DFT results

Within LDA, WMo2VTeO7 (Cm) (remark: doubtful: it includes the strain energy of another functional's geometry) is found to have a formation energy of -2.05 eV per atom.
Co4HfZrSi4 (C2/m) was studied in PET-OMat-S (machine-learned potential), where its formation energy equals -0.78 eV per atom.
Pb3ZrTi2O9 (P4mm) was studied in LDA, where its formation energy equals -2.72 eV per atom.
ZrMo3Se5Te3 (P3m1) was studied in PET-OMAD-S (machine-learned potential) (remark: doubtful: it includes the strain energy of another functional's geometry), where its formation energy equals -0.52 eV per atom.